| formula | symmetry | case | functional | remark | result | measured |
|---|---|---|---|---|---|---|
| scandium manganese sulfide (Sc₂MnS₃) | #71 | - | revPBE | not the ground state; doubtful: it includes the strain energy of another functional's geometry | enthalpy of formation -1.3 eV/atom | - |
| intermetallic PdAu | #166 | +0.8% biaxial strain in the (0001) plane ({111} of the parent cubic lattice) | PBEsol | - | lattice constant a 2.840 Å; lattice parameter c 13.62 Å | - |
| Au | - | (111) surface, d_slab = 9.3 Å | LDA | - | surface energy σ 1.1 J m⁻² | Au (fcc, Fm-3m): mean surface energy 1.4 J/m² |
| intermetallic FeCoNi | #107 | Zn_Fe center, x_Zn = 11.1% | PBEsol | - | lattice constant a 2.458 Å; lattice parameter c 10.62 Å; average distance from the dopant site to its 12 nearest neighbors 2.506 Å; volumetric strain based on volume per atom 0.315 % | - |